{"compound": "zinc blende gallium arsenide", "system": "selenium substitutional on arsenic next to a gallium monovacancy (SeAs–VGa), charge -1, spin 1/2, about Cs symmetry, nucleus: As with 4 Ga at 2.45 to 2.47 Å, 4.15 Å from the atom with the most spin, mean of 2 alike", "method": "PBEsol on HSE06 geometries", "remark": "probably depends on the cell's size; rough, as it's sensitive to the k-mesh", "⁷⁵As nuclear quadrupole coupling constant [MHz]": -5.37}